We ran HSE on a (10-10)-oriented surface of trigonal Pt3HfMg2 [P-3m1, no. 164] (11.8 Å slab) and found that its density of states within about 0.2 eV of the Fermi level is 0.395 states/eV per atom.